Calculations on Pd_Hf in monoclinic HfO2 (net spin 2 μB at charge +2 and 1 μB at charge +1) with DD-r2SCAN (remark: such values missed their lab check) yield a vertical emission energy for recombination of a conduction band electron with the defect in charge state +2 of 4.83 eV.
With DFT-r2SCAN, we obtain for V_Zr in monoclinic ZrO2 (P21/c) (net spin 1 μB at charge -1 and 0 μB at charge -2, in a metastable form at charge -1) (remark: one charge is never the lowest (negative U); such energies were too low in their lab check) a vertical emission energy for recombination of a conduction band electron with the defect in charge state -1 of 1.46 eV.
With DFT-r2SCAN, we obtain for Li_Ga in monoclinic Ga2O3 (on the Ga site with 6 O neighbours at a mean 2.00 Å, net spin 1 μB at charge -1 and 0 μB at charge -2, in a metastable form at charge -1) (remark: such energies were too low in their lab check) a vertical emission energy for recombination of a conduction band electron with the defect in charge state -1 of 1.64 eV and an E_abs for electron photoemission to the conduction band from q = -2 (vertical) of 2.73 eV.
Calculations on Be_Si in alpha-quartz SiO2 (net spin 0 μB at charge 0 and 1 μB at charge -1) with DFT-HSE06 (remark: the spin is unsure; a lower electronic state was found; such energies were too low in their lab check) yield a vertical emission energy for recombination of a conduction band electron with the defect in charge state 0 of 0.74 eV, an E_abs for electron photoemission to the conduction band from q = -1 (vertical) of 7.66 eV, a classical (Franck-Condon) emission energy for radiative hole capture at charge -1 of 0.16 eV and a vertical excitation energy from the VBM to the defect level, initial charge state 0 of 7.08 eV.
Calculations on V_Zr in ZrHfO4 (Pc) (net spin 1 μB at charge -1 and 0 μB at charge -2) with HISS (remark: such values missed their lab check) yield a vertical emission energy for recombination of a conduction band electron with the defect in charge state -1 of 2.41 eV and an E_abs for electron photoemission to the conduction band from q = -2 (vertical) of 5.77 eV.
With DD-r2SCAN, we obtain for Au_Ga in GaN (net spin 1 μB at charge -1 and 0 μB at charge -2) (remark: such values missed their lab check) a vertical emission energy for recombination of a conduction band electron with the defect in charge state -1 of 0.72 eV, an E_abs for electron photoemission to the conduction band from q = -2 (vertical) of 1.73 eV, a classical (Franck-Condon) emission energy for radiative hole capture at charge -2 of 1.96 eV and a vertical excitation energy from the VBM to the defect level, initial charge state -1 of 2.97 eV.
With DFT-HSE06, we obtain for P on O's site in α-Al2O3 (R-3c) (net spin 0 μB at charge +7 and 1 μB at charge +6) (remark: it has rearranged away from the named sites; one charge is never the lowest (negative U); the same atoms are lower as another defect; an unsure charge correction; such energies were too low in their lab check) a vertical emission energy for recombination of a conduction band electron with the defect in charge state +7 of 3.07 eV, an E_abs for electron photoemission to the conduction band from q = +6 (vertical) of 6.58 eV, a classical (Franck-Condon) emission energy for radiative hole capture at charge +6 of 1.54 eV and a vertical excitation energy from the VBM to the defect level, initial charge state +7 of 5.04 eV.
Calculations on interstitial H in diamond cubic Si (Fd-3m) (net spin 1 μB at charge 0 and 0 μB at charge -1, in a metastable form at charge 0) with HISS (remark: one charge is never the lowest (negative U); such values missed their lab check) yield a vertical emission energy for recombination of a conduction band electron with the defect in charge state 0 of 0.56 eV, an E_abs for electron photoemission to the conduction band from q = -1 (vertical) of 0.89 eV, a classical (Franck-Condon) emission energy for radiative hole capture at charge -1 of 0.53 eV and a vertical excitation energy from the VBM to the defect level, initial charge state 0 of 0.87 eV.
Calculations on V_Si-V_C in 4H-SiC (P63mc) (on the hexagonal site of Si and the quasi-cubic site of C, net spin 1 μB at charge +1 and 2 μB at charge 0) with HISS (remark: the spin is unsure; may be a broken-symmetry spin state; such values missed their lab check) yield a vertical emission energy for recombination of a conduction band electron with the defect in charge state +1 of 1.85 eV, an E_abs for electron photoemission to the conduction band from q = 0 (vertical) of 2.43 eV, a classical (Franck-Condon) emission energy for radiative hole capture at charge 0 of 1.25 eV and a vertical excitation energy from the VBM to the defect level, initial charge state +1 of 1.83 eV.
Calculations on Ir_i in β-Si3N4 (net spin 2 μB at charge +1 and 1 μB at charge 0) with DFT-HSE06 (remark: such energies were too low in their lab check) yield a vertical emission energy for recombination of a conduction band electron with the defect in charge state +1 of 1.54 eV, an E_abs for electron photoemission to the conduction band from q = 0 (vertical) of 4.21 eV, a classical (Franck-Condon) emission energy for radiative hole capture at charge 0 of 1.55 eV and a vertical excitation energy from the VBM to the defect level, initial charge state +1 of 4.23 eV.
Calculations on Zn on In's site in InGaZnO4 (P2/m) (with its cations ordered, on the In site with 6 O neighbours at a mean 2.19 Å, net spin 1 μB at charge 0 and 0 μB at charge -1, in a metastable form at charge -1) with DD-r2SCAN (remark: such values missed their lab check) yield a vertical emission energy for recombination of a conduction band electron with the defect in charge state 0 of 1.73 eV, an E_abs for electron photoemission to the conduction band from q = -1 (vertical) of 3.74 eV, a classical (Franck-Condon) emission energy for radiative hole capture at charge -1 of 0.35 eV and a vertical excitation energy from the VBM to the defect level, initial charge state 0 of 2.36 eV.